r2SCAN gives Mo12NiSi3 in Fm-3 an enthalpy of formation of -0.2 eV atom⁻¹.

r2SCAN gives a (001) slab of orthorhombic CaIrO3 (calcium iridate) in Pnma a surface energy γ of 1.5 J/m^2.